Simulation summary

ordered Zr$_{0.5}$Ti$_{0.5}$Al (P4/mmm) was studied in r²SCAN, where its DOS within ~0.4 eV of E$_F$ equals 0.747 states/eV per atom and its highest Γ-point phonon frequency of the simulation cell equals 316.5 1/cm.

FeSi$_4$ (Fmmm) was studied in v2-sregTM, where its DOS within ~0.4 eV of E$_F$ equals 0.348 states/eV per atom.

Li3Lu3ZnAg2 (P-6) was studied in r²SCAN, where its DOS within ~0.4 eV of E$_F$ equals 0.733 states/eV per atom, its highest Γ-point phonon frequency of the simulation cell equals 389.1 1/cm and its enthalpy of mixing ΔH$_{mix}$ from the P$\bar{6}$2m end members LiLuZn and LiLuAg equals 1.054 meV/atom.

InAg$_5$ (P2/m) was studied in r²SCAN (remark: doubtful), where its DOS within ~0.4 eV of E$_F$ equals 0.292 states/eV per atom.

rock-salt TiN (Fm-3m) was studied in WC, where its DOS within ~0.4 eV of E$_F$ equals 0.413 states/eV per atom.

Within GGA-PBEsol, Al$_2$B$_5$N$_6$P (R3m) (+1.5% (0001) biaxial strain) is found to have a DOS within ~0.4 eV of E$_F$ of 0.040 states/eV per atom, an E(ε) − E(0) of 5.569 meV/atom and a mean in-plane normal stress in the tension-positive convention of 7.470 GPa.

Within HSE, InHf$_2$ (P6$_3$/mmc) is found to have a DOS within ~0.4 eV of E$_F$ of 0.739 states/eV per atom, an arithmetic mean of the Voigt and Reuss shear moduli of 54.21 GPa, an E$_{Hill}$ of 140.1 GPa, an elastic modulus C$_{11}$ of 191.4 GPa, an elastic modulus C$_{12}$ of 113.1 GPa and an elastic modulus C$_{13}$ of 43.15 GPa.

Within DFT-LDA, MoNbTa$_2$S$_8$ (Pmm2) is found to have a DOS within ~0.4 eV of E$_F$ of 0.570 states/eV per atom.

Within AM05, AgSO$_4$ (P$\bar{1}$) (-3% (010) biaxial strain) is found to have a DOS within ~0.4 eV of E$_F$ of 0.322 states/eV per atom.

AgSrGe$_3$ (Fmm2) was studied in TM, where its DOS within ~0.4 eV of E$_F$ equals 0.271 states/eV per atom.

Within DFT-LDA, NiRuY$_4$ (I422) is found to have a DOS within ~0.4 eV of E$_F$ of 1.099 states/eV per atom.

InCr$_2$B$_2$ (Cmmm) was studied in rVV10, where its DOS within ~0.4 eV of E$_F$ equals 0.754 states/eV per atom.

Zn$_5$Zr (P2/m) was studied in r²SCAN, where its DOS within ~0.4 eV of E$_F$ equals 0.363 states/eV per atom.

Within HSE, Pd4Cu (Fmmm) is found to have a DOS within ~0.4 eV of E$_F$ of 0.807 states/eV per atom.

Zn$_2$Pd$_4$TiTa (Cmmm) was studied in DFT-LDA, where its DOS within ~0.4 eV of E$_F$ equals 0.778 states/eV per atom, its spin polarization near the Fermi level equals 4.73 % and its highest spin magnetic moment among all atomic sites equals 0.183 μ_B.

Within r²SCAN, Ti$_3$ZrHf$_2$N$_6$ (C2/m) (+0.8% [100] uniaxial strain) is found to have a DOS within ~0.4 eV of E$_F$ of 0.388 states/eV per atom, an E(ε) − E(0) of 0.822 meV/atom and a uniaxial stress (tension positive) of 3.106 GPa.